Simulation summary

Calculations on Zr<sub>2</sub>Ti<sub>2</sub>Fe<sub>2</sub>As<sub>3</sub> [Amm2] with HSE06 yield a near-Fermi-level density of states (DOS, window half-width ≈ 0.4 eV) of 0.513 states/eV per atom.
With PBEsol, we obtain for PdSe [P4<sub>2</sub>/m] a near-Fermi-level density of states (DOS, window half-width ≈ 0.4 eV) of 0.362 states/eV per atom.
Calculations on Mo at the W position in WAl<sub>3</sub> [Pmm2] (on 1 of 8 sublattice sites) with AM05 yield a near-Fermi-level density of states (DOS, window half-width ≈ 0.4 eV) of 0.351 states/eV per atom.
With HISS, we obtain for P substituting for As (site 1 of 3) in Sr2AuCu3As4 [P-4m2] (1 in 16) a near-Fermi-level density of states (DOS, window half-width ≈ 0.4 eV) of 0.267 states/eV per atom.